RPBE at r²SCAN's lattice run on monoclinic ZrO2 (P21/c), interstitial O, charge -2, C1 symmetry finished: mean O–Zr distance over 2 neighbors of the defect O atom in a 72-site cell with one k-point = 2.122 Å